Simulation summary

Within rev-vdW-DF2 on r2SCAN+rVV10 geometries, the reaction Zr-O + H2O → Zr-OH + H-O of one molecule with one Zr-O bond in amorphous Zr2Al2O7 (at one 1.97 Å bond picked for a low product, with the attacked Zr bonded to 6 O, and the leaving O to 3 Zr at angles of 104° and 146° to the bond) (remark: the same calculation in r2SCAN+rVV10 missed its lab check on reaction energies; a learned potential made the glass; other bonds change too; the search is unsure in glasses with a metal; the molecule splits at another bond first; the attacked bond doesn't fully break) is found to have a reaction energy (from the free gas and the empty glass, negative if favourable) of -0.81 eV.

the elementary step SiHF₂* + * → SiHF* + F* on NiSi₂(111) with Si termination was studied in r2SCAN+rVV10//rev-vdW-DF2 (remark: not checked against measurements), where its reaction energy (each species adsorbed separately) equals 0.17 eV.

the reaction W((CH3)3CN)2(CH3NCH2)(N(CH3)2)* → W((CH3)3CN)2(N(CH3)2)* + CH3NCH2* on Si-terminated tetragonal WSi2(112) was studied in r2SCAN+rVV10//rev-vdW-DF2 (remark: this method puts whole depositions too far uphill; the surface itself rearranges), where its reaction energy (each species adsorbed separately) equals -0.84 eV.

Within optB88-vdW//rev-vdW-DF2, Al(N(CH₃)₂)Cl₂* → Al(N(CH₃)₂)Cl* + Cl* on the Al/Rh-terminated RhAl(110) surface (remark: this method puts whole depositions too far uphill) is found to have a reaction energy (each species adsorbed separately) of -0.08 eV.